Simulation summary

Br2 Li4 N1 Na1(11-20) surface (#166), 3.8 Å film; r2SCAN meta-GGA; surface energy per unit area: 0.28 J/m2
O8 Si3 Ti1 (#10), nitrogen-for-oxygen substitution (N_{O}) (site 4 of 4), 12.5% N; r2SCAN meta-GGA (remark: doubtful); maximum local spin moment: 0.601 μB
Ag1 Ti2 Zr3(110) surface (#123), 4.3 Å film; mTASK; near-Fermi-level density of states (DOS, window half-width ≈ 0.2 eV): 0.917 states/eV per atom
Ca1 In2 O6 Ti1 (#146), neutral missing titanium atom (V_{Ti}), 40-atom cell; r2SCAN meta-GGA; avg. 1NN radial relaxation around the defect (+ outward, − inward): 0.257 angstrom; maximum atomic displacement in the host lattice: 0.330 angstrom
Cu2HgGeS2Se2 (C2), Cl substituting for Se, 1 in 8; r2SCAN meta-GGA; theoretical E_gap (HOMO-LUMO): 0.000 eV
As3 Ca2 Cu4 Ge1 (#21), phosphorus-for-arsenic substitution (P_{As}) (4-fold site), 1 in 9; r2SCAN meta-GGA; near-Fermi-level density of states (DOS, window half-width ≈ 0.4 eV): 0.276 states/eV per atom
Ti2Sn (P63/mmc), Mg substituting for Ti (11-fold site), 1 in 24; r2SCAN+SOC; near-Fermi-level density of states (DOS, window half-width ≈ 0.4 eV): 0.834 states/eV per atom
Al1 Cu2 Ni1 (#139), germanium-for-aluminum substitution (Ge_{Al}), 11.1% Ge; rev-vdW-DF2; near-Fermi-level density of states (DOS, window half-width ≈ 0.4 eV): 0.423 states/eV per atom